[r2SCAN] Ti₃AlC–monoclinic HfO₂–Ti₃AlC junction with all three layers (001)-oriented, O atom (bonded to 1 Si at 1.67 Å and 2 Hf at 2.13 to 2.24 Å; bonded to the added Si; 4.4 Å into the monoclinic HfO2(001) from the electrode's outer plane) at Si on Hf's site (2.9 Å into the monoclinic HfO2(001) from the electrode's outer plane) in a stack (remark: one small model of the interface; the stack's own moments are left out): net atomic charge of O from Bader analysis of the ground state = -1.54 e, on-site electron population difference, core-hole state minus ground state, in bands within ~1 eV of EF = 0.00
[PBEsol on rescaled r2SCAN geometries] Al (aluminum) (Fm3̄m, No. 225), pair of Cu atoms, each substituting for Al,, 108-atom host supercell (remark: the same calculation in r2SCAN missed its lab check on indium's pairs in Cu and Ag; may not be converged with the k-mesh): maximum binding energy among the configurations examined (attraction positive) = 0.048 eV